Simulation summary

| crystal | space group | functional | result |
|---|---|---|---|
| La2TiPd4Sb3 | P-4m2 | r2SCAN meta-GGA | mean atoms-in-molecules (AIM) basin volume for La 23.1 Å^3; mean atoms-in-molecules (AIM) basin volume for Ti 13.2 Å^3; mean atoms-in-molecules (AIM) basin volume for Pd 22.2 Å^3; mean atoms-in-molecules (AIM) basin volume for Sb 24.5 Å^3 |
| La8CoRu2 | C2/m | r2SCAN meta-GGA | mean atoms-in-molecules (AIM) basin volume for La 32.5 Å^3; mean atoms-in-molecules (AIM) basin volume for Co 26.5 Å^3; mean atoms-in-molecules (AIM) basin volume for Ru 32.4 Å^3 |
| Y5PdGa2 | Pbam | r2SCAN meta-GGA | interband part of Im ε(ω) at a photon energy of 0.5 eV 61; interband part of Im ε(ω) at a photon energy of 0.75 eV 42; interband part of Im ε(ω) at a photon energy of 1 eV 35; interband part of Im ε(ω) at a photon energy of 1.25 eV 27; interband part of Im ε(ω) at a photon energy of 1.5 eV 21; interband part of Im ε(ω) at a photon energy of 2 eV 15 |
| PdAu6Zn2 | C2/m | r2SCAN meta-GGA | DOS(EF) (with SOC) 0.31 per eV per atom |
| La2Fe2Al | Cmmm | r2SCAN meta-GGA | dNN(Fe–Fe) 2.39 angstrom; distance between the nearest iron and aluminum atoms 2.72 angstrom; distance between the nearest lanthanum and iron atoms 3.05 angstrom |
| Fe2MnSb | Fm-3m | r2SCAN meta-GGA | distance between the nearest iron and manganese atoms 2.63 angstrom; distance between the nearest iron and antimony atoms 2.63 angstrom |
| FeCo3Pt4 | Pmma | r2SCAN meta-GGA | per-atom electron population of the occupied Fe(3d) states 6.5; occupied Fe 3d band center relative to the Fermi level -3.64 eV; per-atom electron population of the occupied Co(3d) states 7.6; occupied Co 3d band center relative to the Fermi level -2.77 eV; per-atom electron population of the occupied Pt(5d) states 9.0; occupied Pt 5d band center relative to the Fermi level -3.79 eV |
| Mg5Au2In2 | Cmce | r2SCAN meta-GGA | plasma energy 5.40 eV; vF,rms 8.12 ×10⁵ m/s; resistivity–mean free path product (ρλ) 14.9 ×10⁻¹⁶ Ω m²; lowest plasma frequency ωp 5.06 eV; maximum plasma energy ħω_p 5.74 eV; ρ0λ along the best axis 13.0 ×10⁻¹⁶ Ω m² |